Simulation summary

| formula | symmetry | method | remark | formation energy from the elements [eV per atom] |
|---|---|---|---|---|
| Lu₂MgS₄ | Fd-3m | PET-OMAD-S (machine-learned potential) | - | -1.75 |
| AlC₄SiTa₆ | P-6m2 | DFT-PBE | - | -0.59 |
| PdPtSi | P-62m | DFT-PBE | doubtful: it includes the strain energy of another functional's geometry | -0.68 |
| Cr₃GeHf₄Zr₆ | P6₃/mmc | DFT-PBE | - | -0.03 |